First-principles data

ZrBe$_{5}$ (space group P6/mmm), geometry optimized at the r²SCAN level / r2SCAN with spin–orbit coupling / product ρλ of resistivity and mean free path (constant mean free path, along a): 19.2 ×10⁻¹⁶ Ω m² / product ρλ of resistivity and mean free path (constant mean free path, along c): 20.4 ×10⁻¹⁶ Ω m² / product ρλ of resistivity and mean free path (constant mean free path, from the conductivity's mean over directions): 19.6 ×10⁻¹⁶ Ω m²
Zr$_{6}$CuBi$_{2}$ (space group P$\bar{6}$2m), geometry optimized at the r²SCAN level / HSE06 / product ρλ of resistivity and mean free path (constant mean free path, along a): 49.5 ×10⁻¹⁶ Ω m² / product ρλ of resistivity and mean free path (constant mean free path, along c): 8.67 ×10⁻¹⁶ Ω m² / product ρλ of resistivity and mean free path (constant mean free path, from the conductivity's mean over directions): 19.3 ×10⁻¹⁶ Ω m²
Ca$_{2}$Zn$_{3}$Sn$_{6}$ (space group Cmcm), at the r2SCAN equilibrium geometry, lattice constants ordered c < a < b / r²SCAN / product ρλ of resistivity and mean free path (constant mean free path, along a): 27.9 ×10⁻¹⁶ Ω m² / product ρλ of resistivity and mean free path (constant mean free path, along b): 49.4 ×10⁻¹⁶ Ω m² / product ρλ of resistivity and mean free path (constant mean free path, along c): 26.6 ×10⁻¹⁶ Ω m² / product ρλ of resistivity and mean free path (constant mean free path, from the conductivity's mean over directions): 32.1 ×10⁻¹⁶ Ω m²
CsCu$_{4}$Se$_{3}$ (space group P4/mmm), geometry optimized at the r²SCAN level / HSE06 / product ρλ of resistivity and mean free path (constant mean free path, along a): 23.9 ×10⁻¹⁶ Ω m² / product ρλ of resistivity and mean free path (constant mean free path, along c): 142 ×10⁻¹⁶ Ω m² / product ρλ of resistivity and mean free path (constant mean free path, from the conductivity's mean over directions): 33.1 ×10⁻¹⁶ Ω m²
NbRh3 (space group P63/mmc) / RPBE (remark: not checked against measurements) / product ρλ of resistivity and mean free path (constant mean free path, along a): 10.0 ×10⁻¹⁶ Ω m² / product ρλ of resistivity and mean free path (constant mean free path, along c): 8.30 ×10⁻¹⁶ Ω m² / product ρλ of resistivity and mean free path (constant mean free path, averaged over directions): 9.38 ×10⁻¹⁶ Ω m²
Pt$_{5}$AgSi (space group P4/mmm) / LAK (remark: not checked against measurements) / product ρλ of resistivity and mean free path (constant mean free path, along a): 8.81 ×10⁻¹⁶ Ω m² / product ρλ of resistivity and mean free path (constant mean free path, along c): 7.97 ×10⁻¹⁶ Ω m² / product ρλ of resistivity and mean free path (constant mean free path, averaged over directions): 8.51 ×10⁻¹⁶ Ω m²
LaRhIn$_{5}$ (space group P4/mmm), geometry optimized at the r²SCAN level / r²SCAN / product ρλ of resistivity and mean free path (constant mean free path, along a): 16.3 ×10⁻¹⁶ Ω m² / product ρλ of resistivity and mean free path (constant mean free path, along c): 24.2 ×10⁻¹⁶ Ω m² / product ρλ of resistivity and mean free path (constant mean free path, from the conductivity's mean over directions): 18.3 ×10⁻¹⁶ Ω m²
rhodium (Rh), geometry optimized at the r²SCAN level / r²SCAN / product ρλ of resistivity and mean free path (constant mean free path): 3.23 ×10⁻¹⁶ Ω m²
LiRhAl$_{2}$ (space group Fm$\bar{3}$m) / r²SCAN (remark: not checked against measurements) / product ρλ of resistivity and mean free path (constant mean free path): 8.37 ×10⁻¹⁶ Ω m²
PtIn (space group C2/m), r2SCAN-optimized geometry with lattice parameters b < c < a / HSE06 / product ρλ of resistivity and mean free path (constant mean free path, from the conductivity's mean over directions): 15.4 ×10⁻¹⁶ Ω m²
tantalum nitride (TaN) (space group P$\bar{6}$2m), geometry optimized at the r²SCAN level / r2SCAN with spin–orbit coupling / product ρλ of resistivity and mean free path (constant mean free path, along a): 34.9 ×10⁻¹⁶ Ω m² / product ρλ of resistivity and mean free path (constant mean free path, along c): 39.1 ×10⁻¹⁶ Ω m² / product ρλ of resistivity and mean free path (constant mean free path, from the conductivity's mean over directions): 36.2 ×10⁻¹⁶ Ω m²
L12 Mg3In (space group Pm-3m), r2SCAN structure / r²SCAN / product ρλ of resistivity and mean free path (constant mean free path): 9.64 ×10⁻¹⁶ Ω m²
Pt$_{5}$ZnAs (space group P4/mmm), geometry optimized at the r²SCAN level / PBEsol / product ρλ of resistivity and mean free path (constant mean free path, along a): 14.7 ×10⁻¹⁶ Ω m² / product ρλ of resistivity and mean free path (constant mean free path, along c): 14.4 ×10⁻¹⁶ Ω m² / product ρλ of resistivity and mean free path (constant mean free path, from the conductivity's mean over directions): 14.6 ×10⁻¹⁶ Ω m²
BaCu$_{8}$P$_{4}$ (space group I4/m), geometry optimized at the r²SCAN level / PBEsol / product ρλ of resistivity and mean free path (constant mean free path, along a): 30.3 ×10⁻¹⁶ Ω m² / product ρλ of resistivity and mean free path (constant mean free path, along c): 12.6 ×10⁻¹⁶ Ω m² / product ρλ of resistivity and mean free path (constant mean free path, from the conductivity's mean over directions): 20.6 ×10⁻¹⁶ Ω m²
MgZn2-type CsNa$_{2}$, geometry optimized at the r²SCAN level / HSE06 / product ρλ of resistivity and mean free path (constant mean free path, along a): 34.3 ×10⁻¹⁶ Ω m² / product ρλ of resistivity and mean free path (constant mean free path, along c): 39.6 ×10⁻¹⁶ Ω m² / product ρλ of resistivity and mean free path (constant mean free path, from the conductivity's mean over directions): 35.9 ×10⁻¹⁶ Ω m²
Ni2Ga3 (space group P-3m1) / PBEsol (remark: not checked against measurements) / product ρλ of resistivity and mean free path (constant mean free path, along a): 11.3 ×10⁻¹⁶ Ω m² / product ρλ of resistivity and mean free path (constant mean free path, along c): 17.6 ×10⁻¹⁶ Ω m² / product ρλ of resistivity and mean free path (constant mean free path, averaged over directions): 12.9 ×10⁻¹⁶ Ω m²
base-centered orthorhombic (BCO) nitinol, after r2SCAN structural relaxation, unit cell with a < c < b / HSE06 / product ρλ of resistivity and mean free path (constant mean free path, along a): 17.8 ×10⁻¹⁶ Ω m² / product ρλ of resistivity and mean free path (constant mean free path, along b): 30.1 ×10⁻¹⁶ Ω m² / product ρλ of resistivity and mean free path (constant mean free path, along c): 20.5 ×10⁻¹⁶ Ω m² / product ρλ of resistivity and mean free path (constant mean free path, from the conductivity's mean over directions): 21.7 ×10⁻¹⁶ Ω m²
Pt$_{3}$Ge$_{2}$ (space group Cmcm), after r2SCAN structural relaxation, unit cell with a < c < b / r2SCAN with spin–orbit coupling / product ρλ of resistivity and mean free path (constant mean free path, along a): 9.73 ×10⁻¹⁶ Ω m² / product ρλ of resistivity and mean free path (constant mean free path, along b): 17.8 ×10⁻¹⁶ Ω m² / product ρλ of resistivity and mean free path (constant mean free path, along c): 17.6 ×10⁻¹⁶ Ω m² / product ρλ of resistivity and mean free path (constant mean free path, from the conductivity's mean over directions): 13.9 ×10⁻¹⁶ Ω m²
BiPd$_{2}$O$_{4}$ (space group P$\bar{1}$), relaxed using the r2SCAN functional, a the shortest axis and c the longest / LAK (remark: it has a gap, or nearly one, in some functional, so may be no metal) / product ρλ of resistivity and mean free path (constant mean free path, from the conductivity's mean over directions): 92.7 ×10⁻¹⁶ Ω m²
YNiGe$_{3}$ (space group Cmmm), after r2SCAN structural relaxation, unit cell with a < c < b / PBEsol / product ρλ of resistivity and mean free path (constant mean free path, along a): 15.6 ×10⁻¹⁶ Ω m² / product ρλ of resistivity and mean free path (constant mean free path, along b): 50.5 ×10⁻¹⁶ Ω m² / product ρλ of resistivity and mean free path (constant mean free path, along c): 16.3 ×10⁻¹⁶ Ω m² / product ρλ of resistivity and mean free path (constant mean free path, from the conductivity's mean over directions): 20.6 ×10⁻¹⁶ Ω m²
Y$_{2}$Al (space group Pnma), r²SCAN geometry, b < a < c setting / PBEsol / product ρλ of resistivity and mean free path (constant mean free path, along a): 24.5 ×10⁻¹⁶ Ω m² / product ρλ of resistivity and mean free path (constant mean free path, along b): 29.5 ×10⁻¹⁶ Ω m² / product ρλ of resistivity and mean free path (constant mean free path, along c): 20.9 ×10⁻¹⁶ Ω m² / product ρλ of resistivity and mean free path (constant mean free path, from the conductivity's mean over directions): 24.5 ×10⁻¹⁶ Ω m²
LaPdCd2 (space group Cmcm), r2SCAN structure, axes a < c < b / r2SCAN with spin–orbit coupling / product ρλ of resistivity and mean free path (constant mean free path, along a): 14.2 ×10⁻¹⁶ Ω m² / product ρλ of resistivity and mean free path (constant mean free path, along b): 40.9 ×10⁻¹⁶ Ω m² / product ρλ of resistivity and mean free path (constant mean free path, along c): 26.4 ×10⁻¹⁶ Ω m² / product ρλ of resistivity and mean free path (constant mean free path, from the conductivity's mean over directions): 22.6 ×10⁻¹⁶ Ω m²
CaHg3 (space group P63/mmc), r2SCAN structure / LAK / product ρλ of resistivity and mean free path (constant mean free path, along a): 13.1 ×10⁻¹⁶ Ω m² / product ρλ of resistivity and mean free path (constant mean free path, along c): 10.6 ×10⁻¹⁶ Ω m² / product ρλ of resistivity and mean free path (constant mean free path, from the conductivity's mean over directions): 12.1 ×10⁻¹⁶ Ω m²
HgIn (space group R$\bar{3}$m), geometry optimized at the r²SCAN level / r2SCAN with spin–orbit coupling / product ρλ of resistivity and mean free path (constant mean free path, along a): 9.02 ×10⁻¹⁶ Ω m² / product ρλ of resistivity and mean free path (constant mean free path, along c): 7.69 ×10⁻¹⁶ Ω m² / product ρλ of resistivity and mean free path (constant mean free path, from the conductivity's mean over directions): 8.53 ×10⁻¹⁶ Ω m²